According to AM05, In6P2Sb3As (space group Pmm2) (remark: doubtful: it includes the strain energy of another functional's geometry) has a mixing enthalpy with respect to Pmm2 In3PAs2 and Pmm2 In3PSb2 of 13.14 meV/atom.